FeBe2 (space group P3m1), (0001) surface by r²SCAN (remark: on the first side of (0001), next to Be, at a higher saddle than the lowest, with the bond at 1.90 Å) -> N2 dissociation TS energy (r2SCAN) 0.50 eV
Y3Ge2Si (0 1 0) surface (space group Cmcm) by r²SCAN (remark: on (010), next to Y, at a higher saddle than the lowest, with the bond at 1.19 Å) -> N2 dissociation TS energy (r2SCAN) -0.03 eV